| Formula | Symmetry | System | Method | Remark | Result |
|---|---|---|---|---|---|
| θ-aluminum oxide | C2/m, No. 12 | nearest-neighbor H_i–V_O pair, charge 0, spin 1/2, on the O site with 3 Al at a mean 1.79 Å, about Cs symmetry, nucleus: O with 4 Al at 1.80 to 2.01 Å, 3.43 Å from the atom with the most spin, mean of 2 alike | DD-PBE0 on HSE06 geometries | this charge is never the stable one | isotropic part of the ¹⁷O hyperfine tensor -12.6 MHz; anisotropic part b of the ¹⁷O hyperfine interaction (A∥ = a_iso + 2b) -2.01 MHz; ¹⁷O C_Q -1.15 MHz; net spin within the atom's Voronoi cell 0.013 electrons |
| hafnia | Pca21, No. 29 | La_Hf, charge 0, spin 1/2, about C1 symmetry, nucleus: O with 3 Hf at 2.11 to 2.24 Å and 1 La at 2.43 Å, 4.66 Å from the atom with the most spin | DD-PBE0 on HSE06 geometries | a lower, rearranged state exists; the electron may be partly the host's own | isotropic part of the ¹⁷O hyperfine tensor -3.62 MHz; anisotropic part b of the ¹⁷O hyperfine interaction (A∥ = a_iso + 2b) -3.13 MHz; ¹⁷O C_Q -1.58 MHz; net spin within the atom's Voronoi cell 0.018 electrons |
| baddeleyite (zirconium dioxide) | - | nearest-neighbor N_O–Al_Zr pair, charge +3, spin 1/2, on the O site with 3 Zr at a mean 2.09 Å, about C1 symmetry, nucleus: O with 1 N at 1.35 Å and 2 Zr at 2.19 to 2.31 Å, 1.35 Å from the atom with the most spin | r²SCAN on HSE06 geometries | in a test radical the isotropic part was over 25% off the all-electron value | isotropic part of the ¹⁷O hyperfine tensor -18.3 MHz; anisotropic part b of the ¹⁷O hyperfine interaction (A∥ = a_iso + 2b) -21.3 MHz |
| magnesium oxide | Fm-3m, No. 225 | nearest-neighbor V_Mg–Sc_Mg pair, charge +1, spin 1, about C2v symmetry, nucleus: O with 6 Mg at 2.08 to 2.14 Å, 2.94 Å from the atom with the most spin, mean of 4 alike | HSE | HSE06, which gave the structure, may spread the hole too far | isotropic part of the ¹⁷O hyperfine tensor -1.04 MHz; anisotropic part b of the ¹⁷O hyperfine interaction (A∥ = a_iso + 2b) -2.54 MHz; ¹⁷O C_Q -0.70 MHz; η_EFG 0.54; net spin within the atom's Voronoi cell 0.028 electrons; N_s↑ − N_s↓ in the atom's PAW sphere 0.001 electrons |